compound; space group; functional; remark; result
Eu2STe; P4/mmm; DFT-r2SCAN; -; "mean carrier speed at the Fermi energy 1.345 10⁵ m/s; maximum atom-resolved spin moment 6.549 μB"
Y₃Si₆N₁₁; P4bm; GFN1-xTB (tight binding); -; calculated band gap Eg 0.51 eV
Co₃Pd; P-6m2; EAM (force field); without LO-TO splitting; highest-frequency Γ mode without LO–TO splitting 301 cm-1
ZrCo3B2; P6/mmm; DFT-PBE; -; D(E) averaged from about 0.2 eV below to about 0.2 eV above EF 0.563 states/eV per atom